compound & method & remark & result \\
\hline
tetragonal zinc silicon arsenide (100) on a tetragonal BaCu$_{2}$O$_{2}$(001) substrate & r²SCAN+rVV10 & - & interfacial work of separation 1.05 J/m2; d$_{min}$ (film–substrate) 1.86 Å; potential step due to the interface dipole 1.94 eV \\
hexagonal ZrNi$_{3}$(10-11) on a tetragonal calcium molybdate (101) substrate & r²SCAN+rVV10 & this method failed a lab check: work of separation & interfacial work of separation 1.92 J/m2 \\
tantalum(110)–δ-MoN-type molybdenum mononitride (10−10) interface & r²SCAN+rVV10 & this method failed its lab check & interfacial work of separation 4.36 J/m2; work of adhesion (lesser of the work of separation and twice the metal surface energy) 4.36 J/m2; wetting angle 58 deg \\
hexagonal lanthanum fluoride selenide (10-10) on an orthorhombic calcium hydride (001) substrate & r²SCAN+rVV10 & - & interfacial work of separation 0.52 J/m2; d$_{min}$ (film–substrate) 2.22 Å; potential step due to the interface dipole 0.36 eV \\
cubic scandium trialuminide (100) on an antiperovskite Ti$_{3}$AlN(100) substrate & r²SCAN+rVV10 & - & interfacial work of separation 3.67 J/m2; d$_{min}$ (film–substrate) 2.82 Å; contact potential across the interface 0.31 eV \\
P63mc InN(11-20) on P63/mmc MoS2(0001) & r²SCAN+rVV10 & - & interfacial work of separation 0.47 J/m2; d$_{min}$ (film–substrate) 2.87 Å; potential step due to the interface dipole 0.28 eV \\
lead(001)–caesium chloride-type ruthenium monosilicide (110) interface & r²SCAN+rVV10 & - & interfacial work of separation 1.49 J/m2; work of adhesion (lesser of the work of separation and twice the metal surface energy) 0.93 J/m2; wetting angle 0 deg; interface spacing 2.61 Å \\
fcc palladium(111) on a rhombohedral indium fluoride (0001) substrate & r²SCAN+rVV10 & this method failed a lab check: work of separation & interfacial work of separation 0.70 J/m2 \\
cubic dysprosium dihydride (110) on a rhombohedral titanium(III) oxide (01-12) substrate & r²SCAN+rVV10 & - & interfacial work of separation 1.66 J/m2; d$_{min}$ (film–substrate) 2.00 Å; contact potential across the interface -1.14 eV \\
MAX-phase Ti$_{2}$AlN(10-10) on an orthorhombic ditungsten carbide (101) substrate & r²SCAN+rVV10 & - & interfacial work of separation 3.56 J/m2; d$_{min}$ (film–substrate) 1.97 Å; contact potential across the interface -0.27 eV \\
monoclinic protactinium oxytribromide (001) on a cubic gallium arsenide (110) substrate & r²SCAN+rVV10 & - & interfacial work of separation 0.12 J/m2; d$_{min}$ (film–substrate) 3.12 Å; potential step due to the interface dipole 0.24 eV \\
orthorhombic SrCaGe(100) on an orthorhombic Ba$_{2}$ZnAs$_{2}$(010) substrate & r²SCAN+rVV10 & - & interfacial work of separation 0.96 J/m2; d$_{min}$ (film–substrate) 2.99 Å; potential step due to the interface dipole 0.02 eV \\
orthorhombic BaAg$_{2}$(011) on a tetragonal magnesium fluoride (100) substrate & r²SCAN+rVV10 & this method failed a lab check: work of separation & interfacial work of separation 0.49 J/m2 \\
P63/mmc Hf3Al3C5(0001) on P213 CoSi(100) & r²SCAN+rVV10 & - & interfacial work of separation 2.97 J/m2; d$_{min}$ (film–substrate) 2.28 Å; contact potential across the interface -1.56 eV \\
rock-salt magnesium oxide (100) on a tetragonal tristrontium silicate (101) substrate & r²SCAN+rVV10 & - & interfacial work of separation 0.96 J/m2; d$_{min}$ (film–substrate) 2.00 Å; potential step due to the interface dipole 0.22 eV \\
rhombohedral indium monoselenide (0001) on a cubic germanium telluride (111) substrate & r²SCAN+rVV10 & - & interfacial work of separation 0.36 J/m2; d$_{min}$ (film–substrate) 3.29 Å; potential step due to the interface dipole 0.12 eV \\
titanium disilicide (010) (Fddd) on a hexagonal tungsten disulfide (0001) substrate & r²SCAN+rVV10 & this method failed a lab check: work of separation & interfacial work of separation 0.38 J/m2 \\
tetragonal PdHg(110) on an orthorhombic Y$_{4}$C$_{5}$(010) substrate & r²SCAN+rVV10 & - & interfacial work of separation 2.17 J/m2; d$_{min}$ (film–substrate) 2.08 Å; contact potential across the interface 1.39 eV \\
rhombohedral copper gallium oxide (01-12) on a cubic magnesium aluminate (100) substrate & r²SCAN+rVV10 & - & interfacial work of separation 1.36 J/m2; d$_{min}$ (film–substrate) 1.88 Å; potential step due to the interface dipole -0.35 eV \\
monoclinic Ni$_{3}$Sn$_{4}$(001) on a cubic silicon(100) substrate & r²SCAN+rVV10 & this method failed a lab check: work of separation & interfacial work of separation 2.27 J/m2 \\
rhombohedral boron subarsenide (0001) on a cuprite cuprous oxide (111) substrate & r²SCAN+rVV10 & - & interfacial work of separation 2.96 J/m2; d$_{min}$ (film–substrate) 1.45 Å; potential step due to the interface dipole 0.87 eV \\
fcc copper(111) on a rhombohedral MgB$_{9}$N(0001) substrate & r²SCAN+rVV10 & this method failed a lab check: work of separation & interfacial work of separation 2.83 J/m2 \\
rhombohedral NaInS$_{2}$(10-14) on a cubic zinc selenide (110) substrate & r²SCAN+rVV10 & - & interfacial work of separation 0.46 J/m2; d$_{min}$ (film–substrate) 2.44 Å; potential step due to the interface dipole -1.25 eV \\
cubic LaCd(110) on an orthorhombic lanthanum chromite (100) substrate & r²SCAN+rVV10 & this method failed a lab check: work of separation & interfacial work of separation 2.48 J/m2 \\